Computed values

optB88-vdW//rev-vdW-DF2 gives the reaction CHCHCHC* → CHCHC* + CH* on Ru/Si-terminated CsCl-type RuSi(110) (remark: the same calculation in rev-vdW-DF2 missed its lab check) an activation barrier from the adsorbed reactant of 1.63 eV. r2SCAN+rVV10 predicts that an individual Rh adatom on Rh(111) with a 25% monolayer coverage of C (remark: not checked against measurements; the slab's magnetism may be an artefact; the added element's arrangement is assumed) has a hopping diffusion barrier in the easiest direction of 1.432 eV. r2SCAN+rVV10 gives a surface Al atom (bonded to 6 Ni and 4 Al, and to N of the adsorbate; 0.1 Å above the adsorbate-free surface's top heavy atom; one of 2 alike) beside intact adsorbed NH on bare, unpassivated (110) NiAl (at a coverage of 1.08/nm²) a shortest bond length Al-Ni of 2.45 Å, a longest bond length Al-Ni of 2.61 Å, a shortest bond length Al-Al of 2.84 Å, a longest bond length Al-Al of 2.96 Å and a bond length Al-N (to the adsorbate) of 1.88 Å. PBEsol at r2SCAN's lattice gives an antimony substitutional adjacent to an interstitial carbon atom (Sb_{Si}–C_{i}) in diamond cubic Si (q = 0, point group Cs) a mean distance from C to 3 Si neighbours (for the defect's C, 64-site cell, one k-point) of 1.783 Å. transition-state theory on r2SCAN+rVV10 gives bis(ethylcyclopentadienyl)ruthenium adsorbed on a full inhibitor layer of chlorotrimethylsilane (bound by SiMe3Cl → SiC3H9* + Cl*; 2.2 per nm²) on bare TiN(100) (1.78 nm² cell, gas at 10 Pa) (remark: not checked against measurements; with estimated vibrations) a log10 of the equilibrium fractional coverage by the intact molecule, ignoring reactions (250 °C) of -7.7. HSE06 on r2SCAN geometries predicts that an O atom (bonded to 2 In and 1 Ga at 1.82 to 2.17 Å) in amorphous InGaZnO4 of low density (4.75 g/cm³) (defect-free, quenched sample 5) (remark: such values missed their lab check; a learned potential made the glass) has a quadrupole coupling C_Q of ¹⁷O of 5.14 MHz. r2SCAN+rVV10 gives calcium and hafnium co-doped GaN, hexagonal BN-like polymorph with planarity enforced, 25% and 25% of cation sites respectively (zero external stress, random alloy modelled by one Ga24Ca12Hf12N48 SQS) an effective coordination number of Ga of 3.7, a mean bond length of Ga of 1.997 Å, an effective coordination number of Ca of 4.8, a mean bond length of Ca of 2.326 Å, an effective coordination number of Hf of 4.4 and a mean bond length of Hf of 2.106 Å. r2SCAN-D4//ωB97X-D3(BJ) predicts that the F⁻ + CH2I⁺ ion-pair channel of gas-phase CH2FI under electron impact (remark: not checked against measurements) has a thermochemical threshold energy at 0 K of 9.71 eV. r2SCAN gives a Ga atom (bonded to 4 O; 3.71 Å from the defect) at an O vacancy holding two H (charge +2; as one H on metal and a hydroxyl; the missing O was bonded to 2 In and 1 Ga; nearest metals Ga at 1.9 Å, In at 2.1 Å, In at 2.2 Å, Ga at 3.2 Å and Ga at 3.2 Å) in amorphous In-Ga-Zn oxide (In:Ga:Zn = 1:3:2) (remark: such values missed their lab check; a learned potential made the glass) a quadrupole coupling C_Q of ⁷¹Ga of 15.6 MHz and a field-gradient asymmetry η of 0.75. rev-vdW-DF2 predicts that dissociation of adsorbed AlHF2 into AlF2* and H* on Al-terminated Al3Ti(110) (remark: this method missed its lab check) has an activation barrier from the adsorbed reactant of 0.36 eV and an energy of the transition state relative to the gas-phase reactant of -1.50 eV. HSE06 gives an interstitial phosphorus atom (P_{i}) in ordered Ge0.25Si0.75 (#115) (alloy with ordered site occupancies) (remark: a lower state may be missing; a charge may not be stable; this method missed its lab check on levels) a zero phonon line (electron capture at charge +1) of 0.46 eV, a relaxation energy (electron capture at charge +1) of 0.12 eV, a mean phonon energy (electron capture at charge +1) of 28 meV, a classical barrier to nonradiative capture (electron capture at charge +1) of 0.23 eV, an emission peak if radiative (electron capture at charge +1) of 0.34 eV and an emission width at 300 K (electron capture at charge +1) of 0.20 eV. optB88-vdW//rev-vdW-DF2 gives HfNI2/HfN(100) with mixed Hf/N termination (remark: the same calculation in rev-vdW-DF2 missed its lab check; the program warned about an electronic state) a formation energy (against Hf(s), HI(g), NH3(g) and H2(g)) of -5.92 eV.